Simulation summary

crystal	case	functional	remark	result
clean W(110) surface	reaction [C8H17O3P]H* + Hf(NMe2)4 → [C8H17O3P]Hf(NMe2)3* + HNMe2 (Hf(NMe2)4 = tetrakis(dimethylamido)hafnium) at a full inhibitor layer of octylphosphonic acid (bound by OctPO3H2 → PC8H18O3* + ½ H2; 5.4 per nm²), less one molecule per cell,, surface cell area 1.48 nm²	optB88-vdW//r2SCAN+rVV10	not checked against measurements; from a constrained structure, not a true saddle; the reference layer relaxed to a lower form	transition-state energy referenced to the reactants at infinite separation 5.12 eV; activation barrier from the adsorbed state 5.86 eV
bare TiN(100)	reaction [C6H4N3]* + Mo(CO)6 → [C6H4N3]Mo(CO)5* + CO at a full inhibitor layer of benzotriazole (bound by benzotriazole → C6H4N3* + ½ H2; 5.0 per nm²), 1.78 nm² cell	r2SCAN+rVV10	not checked against measurements; from a constrained structure, not a true saddle	transition-state energy referenced to the reactants at infinite separation 6.03 eV; activation barrier from the adsorbed state 6.43 eV
amorphous HfO2 with 6.7 OH per nm²	reaction [C7H5O2]* + Hf(NMe2)4 → NMe2* + [C7H5O2]Hf(NMe2)3* (Hf(NMe2)4 = tetrakis(dimethylamido)hafnium) at a full inhibitor layer of benzoic acid (bound by PhCOOH + OH* → C7H5O2* + H2O; 5.0 per nm²), 1.19 nm² cell	optB88-vdW//r2SCAN+rVV10	not checked against measurements; from a constrained structure, not a true saddle; one patch of a glass that a learned potential made	transition-state energy referenced to the reactants at infinite separation 5.72 eV; activation barrier from the adsorbed state 6.73 eV
a-SiO2 slab with 4.1 surface OH per nm²	reaction O-H* + RuCpEt(CO)2 → O-RuEt(CO)2* + CpH (RuCpEt(CO)2 = dicarbonyl(cyclopentadienyl)(ethyl)ruthenium) at a full inhibitor layer of bis(dimethylamino)dimethylsilane (bound by SiMe2(NMe2)2 + H* → SiC4H12N* + C2H7N; 2.1 per nm²), less one molecule per cell,, surface cell area 1.45 nm²	ωB97M-V//r2SCAN+rVV10	not checked against measurements; one patch of a glass that a learned potential made; the reference layer relaxed to a lower form; the slab has a lower form	transition-state energy referenced to the reactants at infinite separation 1.48 eV; activation barrier from the adsorbed state 2.32 eV; ΔE_TS, inhibited minus uninhibited surface, each at its best site 0.90 eV; reaction energy before product desorption, relative to the separated reactants 0.75 eV; energy of the separated products relative to the separated reactants 0.66 eV